First-principles data

LAK ΔSCF on r²SCAN geometries gives a random atom in In-Ga-O in the amorphous phase (In:Ga at. ratio 3:1) (defect-free) (remark: not checked against measurements; a learned potential made the glass) an O 1s ⟨ΔEb⟩ over 64 sites (zero at the mean O binding energy of the film without defects) of 0.11 eV, a lowest of 64 site-resolved oxygen 1s binding-energy shifts, with the oxygen mean in the defect-free film taken as zero of -0.74 eV, a maximum ΔEB(O 1s) over 64 sites, referenced to the mean for O in the defect-free film of 1.02 eV, a 1σ scatter in ΔEB(O 1s) over 64 sites of 0.38 eV, an average O 1s BE shift for the 12 sites with 2 In and 1 Ga nearest neighbors (vs. the O mean in the defect-free film) of 0.16 eV and an average O 1s BE shift for the 6 sites with 2 In and 2 Ga nearest neighbors (vs. the O mean in the defect-free film) of 0.34 eV.